Simulation summary

crystal; symmetry; system; theory; remark; result
added Mg atom in a-Al₂O₃; -; in charge state +2, EF = (E_VBM + E_CBM)/2, averaged over the most favourable site per cell; PBEsol on r2SCAN geometries; "not checked against measurements; a learned potential made the glass"; "solution energy referenced to bulk Mg -2.09 eV; solution energy relative to a free Mg atom -3.81 eV"
amorphous Si2N2O; -; one Ne atom, at one cell's lowest site, centred 2.45 Å from the nearest atom of the undisturbed glass, closest contact Ne to O 2.51 Å; r2SCAN+rVV10; "not checked against measurements; a learned potential made the glass"; "energy of solution from the gas phase (negative if energetically favourable) 0.06 eV; vibrational zero-point contribution to the solution energy E_sol 0.03 eV"
Ni; Fm3̄m; H–vacancy complex, ferromagnetic state, H–Ni coordination number 5, including the cost of creating the vacancy, H from gaseous H₂; PBEsol on rescaled RPBE geometries; not checked against measurements; "solution energy E_sol excluding zero-point energy 1.23 eV; solution energy including RPBE zero-point energy 1.23 eV"
added Co atom in a-HfO₂; -; in charge state +3, EF = (E_VBM + E_CBM)/2, averaged over the most favourable site per cell; PBEsol on r2SCAN geometries; "not checked against measurements; a learned potential made the glass; this method may prefer other sites"; "solution energy referenced to bulk Co 2.44 eV; solution energy relative to a free Co atom -3.38 eV"
amorphous SiO2; -; one Xe atom, at one cell's lowest site, centred 3.63 Å from the nearest atom of the undisturbed glass, closest contact Xe to O 3.64 Å; r2SCAN on r2SCAN+rVV10 geometries; "not checked against measurements; a learned potential made the glass"; energy of solution from the gas phase (negative if energetically favourable) -0.10 eV
an extra Ca atom in amorphous sp²-bonded BN; -; charge +2, Fermi level at mid-gap, mean over cells' lowest sites; PBEsol on r2SCAN geometries; "not checked against measurements; the glass is a bond-switching model; the glass settled further in some cells"; "solution energy referenced to bulk Ca -1.82 eV; solution energy relative to a free Ca atom -3.93 eV"
extra In atom in amorphous sp²-bonded BN; -; in charge state +3, EF = (E_VBM + E_CBM)/2, averaged over the most favourable site per cell; r2SCAN meta-GGA; "not checked against measurements; the glass is a bond-switching model; the glass settled further in some cells; charge or spin leaves the guest in some cells; an electronic state is unsure"; "solution energy referenced to bulk In 4.61 eV; solution energy relative to a free In atom 2.21 eV"
Si₄₄N₆₂H₂₆ supercell representing amorphous SiN:H with 20 at% H; -; one CH4 molecule, lowest-energy solute site in one amorphous cell, centred 3.08 Å from the nearest atom of the solute-free host, minimum solute–host separation r(H–H) = 2.53 Å; r2SCAN on r2SCAN+rVV10 geometries; "not checked against measurements; the glass is a bond-switching model"; energy of solution from the gas phase (negative if energetically favourable) -0.13 eV
hydrogenated amorphous silicon, with 10% H (modelled as H12Si108); -; one H2O molecule, at one cell's lowest site, centred 2.54 Å from the nearest atom of the undisturbed glass, closest contact H to H 1.83 Å; r2SCAN+rVV10; "not checked against measurements; a learned potential made the glass; for the intact gas, which may also react with the glass"; "energy of solution from the gas phase (negative if energetically favourable) -0.57 eV; vibrational zero-point contribution to the solution energy E_sol 0.08 eV"
NiSi; Pnma; one S atom captured by the Si monovacancy, S neighbouring 6 Ni and 2 Si, vacancy creation included, S from H₂S precursor giving off H₂, Si removed to its elemental phase; PBEsol on rescaled r2SCAN geometries; not checked against measurements; "solution energy E_sol excluding zero-point energy 1.28 eV; solution energy E_sol with r²SCAN ZPE 1.19 eV"
F-doped silicon oxide (SiOF) with 7 at.% F (amorphous Si₃₆F₈O₆₈ model); -; one triplet O2 molecule, deepest energy well in a single cell, centered 3.2 Å from the closest atom of the undisturbed matrix, with a closest contact of 3.14 Å between O and F; PBE0-D3(BJ) on r2SCAN+rVV10 geometries; "not checked against measurements; the glass is a bond-switching model; the search can miss sites where the gas takes an electron or reacts"; energy of solution from the gas phase (negative if energetically favourable) -0.21 eV
RuAl; Pm-3m; Mo on Ru's site; PBEsol on r2SCAN geometries; not checked against measurements; defect formation energy of dissolved Mo, chemical potentials fixed by bulk Mo and bulk Ru 1.23 eV